According to DFT-r2SCAN, BaCaSb2N2 (P-4m2) (remark: doubtful) has an average DOS within approximately ±0.2 eV of the Fermi level of 0.406 states/eV per atom.
At the DFT-HSE06 level, NiAs-type TiS (-3.6% uniaxial strain along [1-100]) shows a softest optical mode frequency at q = 0 (negative if unstable) of 254.1 1/cm.
According to DFT (LDA), Hg3SSeTe (Imm2) has a volume per atom of 29 Å3/atom.
According to DFT-PBEsol, Ba3SrNb2O9 (P-3m1) (+3% uniaxial strain along [11-20]) has a softest optical mode frequency at q = 0 (negative if unstable) of -117.2 1/cm, an average high-frequency dielectric constant of 4.604 and a directionally averaged long-wavelength refractive index of 2.146.
At the DFT-PBEsol level, Ba4BiTaO8 (Cmmm) shows a theoretical band gap of 2.1 eV.
At the PET-OMat-S (machine-learned potential) level, Ti2Pd2Ni2InAl (P-4m2) shows a K_0 of 147 GPa.
At the DFT-HSE06 level, Al5P3Sb2 (R3m) (-4.5% biaxial strain in the (10-10) plane, other dimensions held) (remark: doubtful: the gap is so narrow that the bands may be crossed or inverted) shows a theoretical band gap of 0.1 eV.
According to HISS, Ag2CuAsTe4 (I-4) (+1% biaxial strain in the (110) plane) has a strain-induced change in total energy of 1.396 meV atom⁻¹ and an average in-plane normal stress (+ tensile, − compressive) of 0.754 GPa.
At the DFT-HSE06 level, MnAlSn (Pnma) (-0.8% biaxial strain in the (001) plane) shows a d_max from Mn to its first coordination shell of 3.236 Å and a strain perpendicular to the (001) plane of 0.871 %.
At the SCAN+rVV10 level, Ba2PbS3 (P-3m1) shows a volume per atom of 30 Å3/atom.
At the AM05 level, Ba2ZnSeO6 (Fm-3m) shows a theoretical band gap of 0.0 eV.
At the DFT-PBEsol level, Nb4Au3 (P6/mmm) shows a Voigt–Reuss–Hill shear modulus of 74.31 GPa, a Young's modulus (Voigt–Reuss–Hill average) of 198.5 GPa, a C11 of 296.8 GPa, a C12 of 188.9 GPa, a C13 of 118.9 GPa and a C33 of 362.3 GPa.